Calculated properties

hydroxylated α-cristobalite SiO2(101) with 4.9 single silanols per nm², reaction O-AlCl2* + H → O-AlCl* + HCl (ligand's removal by a hydrogen atom; following O-H* + AlCl3 → O-AlCl2* + HCl; the grafted Al is bonded to one O and one OH of the surface), 1.63 nm² simulation cell
functional: rev-vdW-DF2//r2SCAN+rVV10
remark: not checked against measurements
activation energy with respect to the adsorbed reactant: 0.71 eV
relative energy of the transition state (zero = separated reactants): 0.62 eV
energy barrier of the reverse surface reaction, from adsorbed products: 0.34 eV
max(Ej − Ei) over all states i and later states j of the reaction path, including the desorbed state: 0.73 eV

amorphous InGaZnO4 of low density (4.75 g/cm³), O atom (bonded to 1 In, 1 Ga and 1 Zn; 3.22 Å from the defect) at an O vacancy holding one H (charge -1; as H on metal; the missing O was bonded to 1 In and 2 Ga; nearest metals Ga at 1.6 Å, Ga at 1.8 Å, In at 2.3 Å, Zn at 3.2 Å and Zn at 3.2 Å)
functional: DFT-r2SCAN
remark: not checked against measurements; a learned potential made the glass; metals trap two of the electrons, and in HSE06 such forms are almost never as stable as charge +1; without the cell's charged background, about 0.2 eV higher per unit of positive charge; with the core hole its sign may differ
initial-state O 1s core-level shift (CLS) from the mean O binding energy in the defect-free film: 0.26 eV
defect-induced initial-state shift in the O 1s binding energy of the same atom: -0.17 eV

extrinsic stacking fault on (1 1 1) with displacement vector 1/6[1 1 -2] on each of two planes in fcc Al
functional: PBEsol + Landauer transport
remark: the same calculation in r2SCAN missed its lab check
Sharvin-corrected specific resistance: 0.117 fΩ m²
mean reflection coefficient for electrons: 14.7 %
G/A (Landauer): 1.257 ×10¹⁵ S/m²

clean Ru(0001) surface, (cyclopentadienyl)tris(dimethylamido)hafnium adsorbed on a full inhibitor layer of butanal (bound by butanal → C4H7O* + ½ H2; 3.8 per nm²), 1.57 nm² periodic slab model
functional: transition-state theory on optB88-vdW//r2SCAN+rVV10
remark: not checked against measurements; with estimated vibrations
Arrhenius desorption activation energy of the intact molecule at 250 °C: 0.85 eV
decadic logarithm of the molecular desorption rate constant in s⁻¹ at 150 °C: 9.0
decadic logarithm of the molecular desorption rate constant in s⁻¹ at 250 °C: 11.0
decadic logarithm of the molecular desorption rate constant in s⁻¹ at 350 °C: 12.3

SiBr adsorbed on W(110)
functional: optB88-vdW//rev-vdW-DF2
remark: the same calculation in rev-vdW-DF2 missed its lab check
formation energy E_f with respect to gaseous SiH4, HBr and H2: -2.55 eV

free-standing (110) slab of polar orthorhombic (Pca21) HfO2 with 8 cation layers, polar axis along c, 1 O per surface replaced by 2 Cl each, per 36 Å² cell
functional: r2SCAN+rVV10
remark: not checked against measurements
average bond length d_avg of Cl at the surface (cation coordination number 1): 2.36 Å
average partial charge (Bader) on surface Cl attached to 1 cation: -0.64 e
average bond length of 2-fold coordinated surface Cl: 2.68 Å
Bader partial charge averaged over surface chlorine atoms bridging 2 cations: -0.69 e
average bond length of 3-fold coordinated surface O: 2.08 Å
Bader partial charge averaged over surface oxygen atoms bridging 3 cations: -1.29 e

monoclinic Ga2O3, (V_O–C_O) defect complex, defect charge -2, O sites with CN = 3 (host O–Ga 1.84–1.94 Å) and CN = 4 (host O–Ga 1.87–2.07 Å)
functional: DFT-r2SCAN
remark: such values missed their lab check, which had only other elements
Ga 2p EB(defective) − EB(pristine) in the initial-state picture for an atom 1.5 Å from the defect centre: -0.92 eV
Ga 2p EB(defective) − EB(pristine) in the initial-state picture for an atom 2.2 Å from the defect centre: -0.60 eV
Ga 2p EB(defective) − EB(pristine) in the initial-state picture for an atom 2.3 Å from the defect centre: -1.27 eV
Ga 2p EB(defective) − EB(pristine) in the initial-state picture for an atom 2.5 Å from the defect centre: -1.23 eV
Ga 2p EB(defective) − EB(pristine) in the initial-state picture for an atom 2.9 Å from the defect centre: -0.51 eV
Ga 2p EB(defective) − EB(pristine) in the initial-state picture for an atom 3.2 Å from the defect centre: -1.01 eV

DMA on clean Ni(111), associative (non-dissociative) adsorption at 1.20 nm⁻²
functional: r2SCAN+rVV10
sum of the net atomic Bader charges over the adsorbate: 0.08 e
adsorption-induced work function change: -1.23 eV
modulus of the adsorbate's Hirshfeld-projected spin magnetic moment: 0.03 Bohr magnetons

electron-impact cracking of Mo(O)H2 gas to Mo(O)H⁺ + H + 2e⁻
functional: B2GP-PLYP-D3(BJ)//ωB97X-D3(BJ)
remark: not checked against measurements
minimum energy thermochemically required for the reaction at 0 K: 10.70 eV

amorphous In-Ga-Zn oxide (In:Ga:Zn = 1:1:4), O atom (bonded to 1 In, 1 Ga and 2 Zn; 2.83 Å from the defect) at interstitial H (charge +1; as a hydroxyl; nearest metals Zn at 2.5 Å, Zn at 2.5 Å, In at 2.6 Å, Zn at 2.7 Å and In at 2.7 Å)
functional: HSE06 on r2SCAN geometries
remark: such values missed their lab check; a learned potential made the glass; includes a lasting rearrangement of the glass
¹⁷O quadrupolar coupling constant C_Q: 2.85 MHz

Rb5Cd2Tl11 (space group Amm2), r2SCAN structure, axes a < c < b
functional: DFT-HSE06
remark: it may really have a gap in this method
⟨vF⟩: 7.51 ×10⁵ m/s

Sn_In + H near the interface of amorphous HfO2 on amorphous In2O3, distance from interface 1 into the amorphous In2O3: 3.0 Å
functional: DFT-r2SCAN
remark: one site in one model; one charge is only metastable; the glass itself may hold the carrier; the same calculation in HSE06 missed its lab check
ε(+3/+2) − E_VBM, a-In2O3: -0.36 eV

amorphous In-Ga-Zn oxide (In:Ga:Zn = 1:3:2), O atom (neighbours Ga at 1.83 Å (which has 4 O), Ga at 1.84 Å (5 O), Zn at 1.98 Å (4 O); 3.17 Å from the defect) at an O vacancy holding one H (charge +1; as H on metal; the missing O was bonded to 1 In and 2 Ga; nearest metals Ga at 1.8 Å, In at 2.1 Å, Ga at 2.8 Å, Ga at 3.2 Å and Ga at 3.2 Å)
functional: LAK ΔSCF on r2SCAN geometries
remark: not checked against measurements; a learned potential made the glass; without the cell's charged background, about 0.2 eV higher per unit of positive charge
O 1s BE shift vs. mean O BE of the defect-free film: 0.23 eV

amorphous mixed oxide of indium, gallium and zinc in the atomic proportions 1:1:2, O atom (bonded to 2 In and 1 Zn; 2.99 Å from the defect) at interstitial H (charge -1; as H on metal; nearest metals In at 1.8 Å, In at 2.0 Å, In at 2.9 Å, Zn at 3.0 Å and Zn at 3.0 Å)
functional: DFT-r2SCAN
remark: such values missed their lab check; a learned potential made the glass; usually not the lowest form at this charge; includes a lasting rearrangement of the glass
¹⁷O quadrupolar coupling constant C_Q: 5.55 MHz
EFG tensor asymmetry: 0.34

amorphous Al2O3, reaction Al-O + HF → Al-F + H-O of one molecule with one Al-O bond, at one 1.85 Å bond picked for a low transition state, with the attacked Al bonded to 5 O, and the leaving O to 3 Al at angles of 92° and 145° to the bond
functional: r2SCAN+rVV10
remark: this method missed its lab check on reaction energies; a learned potential made the glass; the search is unsure in glasses with a metal; the attacked bond doesn't fully break
energy change on reaction, starting from the free gas and the gas-free glass (negative when favoured): -0.67 eV

ZnO (P63mc) with Si on 2.78% of the Zn sites (1.2×10²¹ cm⁻³), periodic array of neutral dopants, at the undoped r2SCAN lattice, no spin-orbit coupling
functional: LAK on r2SCAN geometries
remark: not checked against measurements
Fermi level relative to the conduction band minimum: 1.624 eV

bare TiN(100), C atom (bonded to O and 2 C) of intact adsorbed acetylacetone (enol), coverage 0.86 per nm²
functional: r2SCAN ΔSCF on r2SCAN+rVV10 geometries
remark: not checked against measurements
core-level C 1s binding-energy shift (relative to C bonded to O and 2 C in gaseous Hacac, 1.25, 1.43 and 1.50 Å from its heavy neighbours, after adding the adsorbate-free surface's work function): -4.12 eV
initial-state part of the C 1s shift (relative to C bonded to O and 2 C in gaseous Hacac, 1.25, 1.43 and 1.50 Å from its heavy neighbours, after adding the adsorbate-free surface's work function): -1.25 eV
final-state (screening) part of the C 1s shift (relative to C bonded to O and 2 C in gaseous Hacac, 1.25, 1.43 and 1.50 Å from its heavy neighbours, after adding the adsorbate-free surface's work function): -2.87 eV

the reaction BH3* → BH2* + H* on Mo(110) precovered with 10.7 F per nm², 1.12 nm² cell
functional: rev-vdW-DF2
remark: this method missed its lab check on clean surfaces' barriers; the layer has a lower arrangement that the search missed; the layer rearranges into a higher form than its reference, and a lower one may exist; any barrier to entering the layer is left out
saddle-point energy with respect to the gaseous reactant: -2.38 eV

the gas-phase dissociation Hf(NEt2)4⁺ → Hf(NEt2)3 + NEt2⁺ (rearranged)
functional: ωB97M-V//ωB97X-D3(BJ)
remark: not checked against measurements
dissociation energy D_0: 2.52 eV

free pair of neutral gallium and iridium atoms, unrestricted formalism, lowest electronic state obtained
functional: scalar-relativistic r2SCAN
spin-squared expectation value ⟨S²⟩ at 1.4 Å: 0.16
spin-squared expectation value ⟨S²⟩ at 1.5 Å: 0.23
spin-squared expectation value ⟨S²⟩ at 1.6 Å: 2.02
spin-squared expectation value ⟨S²⟩ at 1.8 Å: 2.03
spin-squared expectation value ⟨S²⟩ at 2 Å: 2.03
spin-squared expectation value ⟨S²⟩ at 2.2 Å: 2.02

Si, (Se_Si–Sb_Si) defect complex, net magnetization 0 μB (q = +1), 1 μB (q = 0)
functional: HISS
remark: it has rearranged away from the named sites; from an extrapolated curve; such barriers missed their lab check, and real ones can be far lower
electron capture barrier Eb (classical, CCD, initial charge state q = +1): 0.03 eV

TiC (space group #225), cleavage fracture on (100) planes, cleaved between atomic layers 2.16 Å apart, each surface terminated by both Ti and C
functional: r2SCAN+rVV10 on r2SCAN geometries
remark: not checked against measurements
relaxed work of separation W_sep in the 1×1 surface cell (both surfaces combined): 4.14 J/m2
sum of the unrelaxed surface energies of the two cleavage faces (γ1 + γ2): 4.42 J/m2
critical stress σc for rigid cleavage, estimated at the r²SCAN peak-stress opening: 33.2 GPa

rhombohedral LiNbO3 (space group #161), point defect Ti_i
functional: DFT-r2SCAN
remark: this charge state isn't settled
shortest Ti–O separation, defect charge +3: 1.93 Å
shortest Ti–O separation, defect charge +2: 1.99 Å

formation of neutral [Co(C2H3O2)(OH)(H2O)4] and H⁺ from the [Co(C2H3O2)(H2O)5]⁺ cation in water, ligand, in any protonation state: acetate
functional: PBE0-D3(BJ)/SMD//B3LYP-D4 with no outer waters and a literature proton hydration energy
remark: the same calculation in ωB97M-V/SMD missed its lab check; the method's mean absolute error on like measurements is 4.1 log units
pKa (25 °C): 13.2

amorphous mixed oxide of indium, gallium and zinc in the atomic proportions 1:3:6, O atom (bonded to 1 In and 3 Zn; 2.87 Å from the defect) at an O vacancy (charge 0; the missing O was bonded to 1 In and 2 Zn; nearest metals Zn at 1.6 Å, Zn at 1.7 Å, In at 1.9 Å, Zn at 3.0 Å and Zn at 3.0 Å)
functional: DFT-r2SCAN
remark: such values missed their lab check; a learned potential made the glass
¹⁷O quadrupolar coupling constant C_Q: -2.98 MHz
EFG tensor asymmetry: 0.72

CoSi2 (space group Fm-3m), Sn on Si's site
functional: DFT-r2SCAN
relaxation volume in a 192-site supercell: 10.6 Å3
distance from the point-defect atom to the closest cobalt atom: 2.43 Å
Bader charge on the Sn point-defect atom: 0.59 e

aqueous oxidation of the Si-H bond of Si(OSiH3)3-H (a cluster model of silicon's native oxide) by H2O2 with HF, stepwise oxidation by 1 molar preassociated etchant with 3 added explicit waters
functional: LC-ωPBE-D3(BJ)/SMD//B3LYP-D4
remark: this method missed its lab check
free energy of the pre-reaction complex with respect to the isolated reactants at 25 °C: 34.5 kJ/mol
ΔG of the adduct intermediate with respect to the separate reactants at 25 °C: 82.2 kJ/mol
Gibbs energy at 25 °C of the second activated complex (formation of H–O, scission of Si–H and O–O, transfer of hydrogen) taking the separated reactants as zero: 142.8 kJ/mol
Gibbs energy ΔG of the post-reactive complex relative to the reactants at infinite separation (25 °C): -430.5 kJ/mol

amorphous Si3N4 with 4.3×10¹⁴ cm⁻² NH2 and 4.3×10¹⁴ cm⁻² NH, reaction N-H* + Ta(NtBu)(NMe2)3 → N-Ta(NtBu)(NMe2)2* + HNMe2 (Ta(NtBu)(NMe2)3 = (tert-butylimido)tris(dimethylamido)tantalum), 1.16 nm² periodic slab model
functional: ωB97M-V//r2SCAN+rVV10
remark: r2SCAN+rVV10 missed its lab check on barriers; crowded by its periodic images; its edge-sharing tetrahedra may be unusually reactive; one patch of a glass that a learned potential made; the slab has a lower form
energy barrier with respect to the adsorbed state: 0.62 eV
ΔETS (vs. separated reactants): -0.65 eV

parallel bilayer of WSi2N4 on MoSi2N4 sliding from AbBcBbA BcCaCcB to AbBcBbA CaAbAaC stacking, stacking notation starts at the bottom, capitals mark anions, common in-plane lattice imposed on the layers
functional: DFT (LDA)
remark: not checked against measurements; the LDA lacks long-range dispersion
interlayer binding energy (in AbBcBbA CaAbAaC stacking): 9.31 meV/Å²

gaseous Si(iPr)3, name: triisopropylsilicon
functional: ωB97X-D3(BJ)
Hirshfeld atomic charge of Si: 0.26 e
Hirshfeld charge on each isopropyl ligand: -0.08 e
Hirshfeld atomic spin population of silicon: 0.72
Hirshfeld spin population on each isopropyl ligand: 0.09

gaseous RhMe(CO), name: carbonyl(methyl)rhodium
functional: ωB97M-V//ωB97X-D3(BJ)
E(cation, optimized) − E(cation, neutral geometry): -0.16 eV
anion energy change on optimisation from the neutral molecule's geometry: -1.00 eV

the reaction CHOH* → CH* + OH* on Ni/Si-terminated NiSi(111)
functional: rev-vdW-DF2
remark: this method missed its lab check
activation energy from the adsorbed reactant: 0.09 eV